Computed values

formula	space group	functional	remark	piezoelectric charge coefficient d31 [pC/N]	piezoelectric charge coefficient d32 [pC/N]	piezoelectric charge coefficient d33 [pC/N]	piezoelectric charge coefficient d35 [pC/N]
ZnSnAsP	Cc	DFT-r2SCAN	signs depend on the cell's orientation	0.6	-0.5	0.0	-0.2